Formula	Space group	Theory	Result
eveite Mn<sub>2</sub>(AsO<sub>4</sub>)(OH)	-	HSE06 hybrid DFT	sizes of the largest moments within atomic spheres (Mn) 4.26 μB
La<sub>2</sub>FeCo<sub>3</sub>Si<sub>4</sub>	P-4m2	r2SCAN meta-GGA	bulk modulus 105 GPa
CoFe<sub>2</sub>(PO<sub>4</sub>)<sub>3</sub>	R-3c	r2SCAN+U	mean Bader basin volume (Co) 8.8 Å³; mean Bader basin volume (Fe) 7.5 Å³; mean Bader basin volume (P) 2.8 Å³; mean Bader basin volume (O) 14.8 Å³
Cs<sub>2</sub>Pm<sub>2</sub>ZrS<sub>6</sub>	C2/m	r2SCAN+rVV10 shifted to the HSE06 gap	refractive index at 589 nm (perpendicular to the ab plane) 2.24; refractive index at 589 nm (along a) 2.43; refractive index at 589 nm (along b) 2.44
LaNi<sub>3</sub>Zn<sub>2</sub>	P6/mmm	r2SCAN meta-GGA	reflectance (450 nm) 46 %; reflectance (550 nm) 55 %; reflectance (633 nm) 62 %; reflectance (650 nm) 63 %
Ba<sub>2</sub>Mg<sub>2</sub>Sb<sub>2</sub>O	P6<sub>3</sub>/mmc	HSE06 hybrid DFT	calculated band gap 1.39 eV
C<sub>14</sub>H<sub>14</sub>Br<sub>4</sub>O<sub>5</sub>	P-1	r2SCAN+rVV10	electron density of states mass 9.9 m_e; effective density of conduction states at 300 K 7.8e+20 per cm³; distance to the next conduction band 0.00 eV; hole mass 10 m_e; hole density of states mass 7.8 m_e; effective density of valence states at 300 K 5.5e+20 per cm³
LaP<sub>5</sub>O<sub>14</sub> (lanthanum ultraphosphate)	P1	HSE06 hybrid DFT	calculated least direct gap 7.51 eV; calculated band gap with spin-orbit coupling 7.38 eV
AcAlIO<sub>6</sub>	P312	r2SCAN meta-GGA	electrons per atom (filled shells, I 5p) 1.8; band centre from the Fermi level (filled shells, I 5p) -7.87 eV; electrons per atom (filled shells, O 2p) 4.8; band centre from the Fermi level (filled shells, O 2p) -4.30 eV
Ce<sub>2</sub>PtIn<sub>8</sub>	P4/mmm	r2SCAN meta-GGA	mean Bader basin volume (Ce) 22.4 Å³; mean Bader basin volume (Pt) 25.2 Å³; mean Bader basin volume (In) 25.3 Å³
Rb2(O2)F6	P1	r2SCAN meta-GGA	electron mass (at 17° from the normal to the ab plane) 2.0 m_e; electron mass (at 18° from b) 9.3 m_e; electron mass (at 3° from a) 23 m_e
Y<sub>3</sub>Fe<sub>2</sub>Sn<sub>4</sub>	P-1	r2SCAN meta-GGA	volume 23.6 Å³ per atom